| Formula | Space group | Method | Result | measured |
|---|---|---|---|---|
| Na<sub>4</sub>FeO<sub>3</sub> | Cmc2<sub>1</sub> | r2SCAN | density 2.56 g/cm³; cohesive energy 3.67 eV/atom | Na4FeO3 (Cc): density 2.75 g/cm³ (single crystal) |
| La<sub>2</sub>LuScO<sub>6</sub> | P2<sub>1</sub>/c | PBE | calculated least direct gap 4.03 eV | - |